Computed values

Formula; Space group; Case; Functional; Remark; Result
monoclinic TeSe2; C2; freestanding sheet, 1 layer; rVV10; doubtful; direction-averaged hole mass m_h (harmonic mean) 0.722 m_e
Zr3S2Se4; C2/m; sheet, 1 layer; GLLB-SC; -; direction-averaged hole mass m_h (harmonic mean) 0.241 m_e
CsLiSnCl6; P312; -; PBEsol; doubtful; direction-averaged hole mass m_h (harmonic mean) 4.873 m_e
trigonal SrNb2O6; P-31m; -; LDA; doubtful; direction-averaged hole mass m_h (harmonic mean) 3.229 m_e
orthorhombic Na4LiI5; Immm; -; WC; -; direction-averaged hole mass m_h (harmonic mean) 0.774 m_e
orthorhombic SrSn2Te3; Immm; -; LDA; -; direction-averaged hole mass m_h (harmonic mean) 0.148 m_e
monoclinic Y2NBr3; C2/m; -; r²SCAN; -; direction-averaged hole mass m_h (harmonic mean) 2.943 m_e
tetragonal Sr2ScO3Cl; P4/nmm; -; BEEF-vdW; -; direction-averaged hole mass m_h (harmonic mean) 1.775 m_e
cubic Sr3PbO4; Pm-3m; -; WC; -; "direction-averaged hole mass m_h (harmonic mean) 0.168 m_e; modulus of rigidity (Hill average) 58.19 GPa; E_Hill 145.7 GPa; maximum zone-centre phonon frequency ω_max of the modelled cell 285.8 1/cm; VRH Poisson's ratio 0.252; longitudinal wave velocity of the polycrystalline aggregate 5.192 km s⁻¹"
tetragonal Fr2RbNbTe4; I-42m; -; r²SCAN; -; direction-averaged hole mass m_h (harmonic mean) 1.110 m_e
triclinic Ba2Sr4Te5S; P-1; -; GAM; -; "direction-averaged hole mass m_h (harmonic mean) 0.439 m_e; excess enthalpy over a mechanical mixture of C2/c BaSr2S3 and C2/c BaSr2Te3 28.75 meV/atom"
Al3GaSb2As2; Amm2; -; mBJ; -; direction-averaged hole mass m_h (harmonic mean) 0.306 m_e